First-principles data

At the r2SCAN+rVV10 level, a cubic ordered Cs2Si2Te1.5Se3.5(201) slab in P213 (remark: perhaps lowered by a distortion) shows a surface energy of 0.25 J/m2.

According to r2SCAN+rVV10, an orthorhombic Ga2InS3(110) slab in Pnnm has a surface energy of 0.54 J/m2.

At the r2SCAN level, an orthorhombic FeZn3Se4(100) slab in Pmm2 shows a surface energy of 0.42 J/m2.

At the r2SCAN level, a cubic W3TiN4(310) slab in Pm-3m (remark: perhaps lowered by a distortion) shows a surface energy of 0.37 J/m2.

At the r2SCAN level, an orthorhombic LiAlC2N4(001) slab in Pbcn shows a surface energy of 0.61 J/m2.

At the r2SCAN level, a monoclinic YSb3Se6(001) slab in P21/m shows a surface energy of 0.11 J/m2.

At the r2SCAN level, a cubic Ru3TaC(310) slab in Pm-3m shows a surface energy of 2.14 J/m2.

According to r2SCAN+rVV10, a hexagonal ordered W0.5Mo0.5Se2(11-28) slab in P-6m2 has a surface energy of 1.03 J/m2.

According to r2SCAN, the (71-2) surface of CdAlGe3Si3AsS in Cm has a surface energy of 1.02 J/m2.

At the r2SCAN+rVV10 level, a tetragonal SnBe6Te8(001) slab in P-42m shows a surface energy of 0.46 J/m2.

At the r2SCAN level, a monoclinic Y7LaO12(011) slab in C2/c shows a surface energy of 1.00 J/m2.

According to r2SCAN, a tetragonal La2BaS4(321) slab in I-42d has a surface energy of 0.65 J/m2.

According to r2SCAN, the (10-1) surface of HfTiO4 in P21/c has a surface energy of 1.15 J/m2.

At the r2SCAN level, a cubic ordered Ta0.75Nb0.25(321) slab in Pm-3n shows a surface energy of 2.54 J/m2.

At the PBEsol level, a tetragonal Y2BC2(001) slab in I4/mmm shows a surface energy of 1.77 J/m2.

According to r2SCAN, the (211) surface of Li2AuAlSb2 in I-42d (remark: may be polar) has a surface energy of 0.44 J/m2.

According to PBEsol, an orthorhombic Ga6Rh(101) slab in Ccce has a surface energy of 0.83 J/m2.

At the r2SCAN+rVV10 level, a tetragonal SnBiSe2(101) slab in P4/mmm shows a surface energy of 0.11 J/m2.

According to r2SCAN, a hexagonal TaDyB4(10-12) slab in P6/mmm has a surface energy of 2.58 J/m2.

According to r2SCAN+rVV10, a tetragonal ordered Hg0.5Cd0.5Te(100) slab in P-4m2 has a surface energy of 0.31 J/m2.

At the r2SCAN level, the (130) surface of YNb2N4 in Cmcm shows a surface energy of 1.28 J/m2.

According to r2SCAN, a tetragonal Al2Pd2Ba(102) slab in I4/mmm (remark: perhaps lowered by a distortion) has a surface energy of 0.86 J/m2.

According to r2SCAN, the (311) surface of WIrGa in F-43m has a surface energy of 2.58 J/m2.

At the r2SCAN level, a hexagonal Al6Ga3Co2Sr(11-21) slab in P6/mmm (NM calculation) shows a surface energy of 1.32 J/m2.